Computed values

formula, space group, case, theory, remark, result
Hf8InGaAl2N4, Imm2, -, PET-MAD-S 1.6 (machine-learned potential), -, cell volume per atom 16 Å^3/atom
Mg2Ni3In (11-20) surface, P63/mmc, 7.6 Å film, DFT (LDA), -, DOS near EF (about ±0.2 eV) 0.655 states/eV per atom
Cu4Al (101) surface, I4/m, 9.2 Å film, DFT (r2SCAN), -, DOS near EF (about ±0.2 eV) 0.289 states/eV per atom
V6Ge2P, P31m, "neutral vanadium monovacancy (14-fold site), 27-atom cell, from the pure elements", DFT-PBEsol, -, ΔEf 1.5 eV
Ta4FeCo, I422, "(100) surface, 12.1 Å film", hybrid DFT (HSE06), -, calculated band gap Eg 0.0 eV
V10Ge7, P-31m, "neutral vanadium on the germanium site (6-fold site), 34-atom cell", DFT (r2SCAN), -, DOS near EF (about ±0.4 eV) 0.739 states/eV per atom
Hf2Co3Ge, -, "(10-10) thin film, about 9 Å thick (on the ordered crystal's own axes), with Mn for the outermost Co", DFT-PBEsol, -, average nearest-neighbor distance ⟨dNN⟩ 2.480 Å; separation of the outermost nuclei along the surface normal 7.508 Å; distance from a substituted site to the nearest host atom in the film 2.513 Å
Cd4SeTe2S, Pm, -, DFT (r2SCAN), -, heat of formation -0.6 eV per atom
Sc5AgS8, F-43m, -, PET-OMat-S (machine-learned potential), -, heat of formation -1.7 eV per atom
BaRh2Zn, R-3m, -, hybrid DFT (HSE06), doubtful: it includes the strain energy of another functional's geometry, heat of formation -0.4 eV per atom
BaV3O8, P21/m, "vanadium-site manganese (site 1 of 3), 1 in 12", r²SCANh, -, net μ_spin per cell 6 μB; maximum local spin moment 2.615 μB
Au4In3Sn3Sb2, Cm, "neutral gold monovacancy (next to 5 In and 3 Sb), 36-atom cell", HSEsol, -, DOS near EF (about ±0.4 eV) 0.352 states/eV per atom
Zr2Pt2GaAl, P-6m2, "gallium-site mercury, 1 in 6", hybrid DFT (HSE06), doubtful, substitution energy E_sub 1.2 eV
In2PAs (110) surface, P4/mmm, 5.6 Å film, DFT-PBEsol, doubtful, DOS near EF (about ±0.2 eV) 0.562 states/eV per atom
YScSn, P4/nmm, "neutral Sc-on-Sn antisite, 24-atom cell", DFT (r2SCAN), -, average outward displacement of the defect's nearest neighbors 0.059 Å; maximum host-atom displacement Δr_max 0.101 Å
Ag4GeSb3Te8, R-3m, -, MACE-MPA-0 (machine-learned potential), -, heat of formation -0.1 eV per atom
VPd2Au2 (110) surface, I4/mmm, 7.8 Å film, DFT (LDA), -, workfunction 5.3 eV
Sn2SSe3, P3m1, "neutral tin on the sulfur site (site 1 of 2), 36-atom cell, from the pure elements", HSE06+D3(BJ), doubtful: it includes the strain energy of another functional's geometry, ΔEf 1.9 eV
Cu2GeS3, Imm2, "sulfur-site nitrogen (next to 3 Cu and 1 Ge), 1 in 15", DFT (r2SCAN), -, DOS near EF (about ±0.4 eV) 0.194 states/eV per atom
Mn2AlGaGe2, Imma, -, hybrid DFT (HSE06), -, calculated band gap Eg 0.0 eV
AlPS2Se2, P222, "phosphorus-site germanium (next to 4 Se), 1 in 4", rVV10, -, calculated largest eigenvalue gap in the neighborhood of the Fermi level 1.304 eV; calculated energy gap between occupied and unoccupied states 0.000 eV
Ca2MgNi2O6, Amm2, -, BEEF-vdW, doubtful: it includes the strain energy of another functional's geometry, mixing energy relative to Ca3Ni2O6 and Mg3Ni2O6 in the I4/mmm structure 2.389 meV/atom
Mo2Ru3Co2, P3m1, -, DFT-PBEsol, -, heat of formation 0.1 eV per atom
oxide argyrodite Li6PO5Br, -, "neutral oxygen monovacancy (6-fold site), 52-atom cell", DFT (r2SCAN), -, average outward displacement of the defect's nearest neighbors 0.114 Å; maximum host-atom displacement Δr_max 0.114 Å
Nb2W5C2N5, P-6m2, "tungsten-site zirconium (site 1 of 3), 20% Zr", SCAN, -, DOS near EF (about ±0.4 eV) 0.275 states/eV per atom
Sr2Au2Al (100) surface, Fdd2, 10.8 Å film, hybrid DFT (HSE06), -, calculated band gap Eg 0.0 eV
Rb2VCl3F (100) surface, Immm, 4.2 Å film, HISS, not the ground state, maximum local spin moment 2.324 μB
Ti3FeS6, P-31c, "neutral iron on the titanium site (site 1 of 2), 40-atom cell, from the pure elements", DFT (r2SCAN), -, ΔEf 2.7 eV
Cu2CrGaO4, C2/m, "copper-site lead, 1 in 8", DFT (r2SCAN), -, lattice constant a 5.112 Å; lattice parameter b 2.973 Å; c 11.75 Å; average of the 2 shortest interatomic distances from the doping site 2.227 Å; change in cell volume per atom 2.776 %
TiPd5Cu2, I4/mmm, -, PET-MAD-S 1.6 (machine-learned potential), without LO-TO splitting, maximum zone-center phonon frequency (no LO-TO splitting) 222 cm-1
ZrNb2CrC4, R3m, "(11-20) surface, 7.9 Å film", DFT-PBEsol, -, surface energy σ 2.9 J/m^2
Ca3Pd2Au (110) surface, P4/mmm, 9.9 Å film, HSE12, -, calculated band gap Eg 0.0 eV